gaseous SnF2Cl, name: chlorodifluorotin; r²SCAN-D4//ωB97X-D3(BJ) (remark: not checked against measurements); vertical ionization energy 10.48 eV; adiabatic ionization energy 9.62 eV; vertical electron affinity 3.26 eV; adiabatic electron affinity 3.98 eV; anion vertical detachment energy 4.36 eV
gaseous Me2SO2, name: dimethyl sulfone; B2GP-PLYP-D3(BJ)//ωB97X-D3(BJ); vertical ionization energy 10.80 eV; adiabatic ionization energy 10.59 eV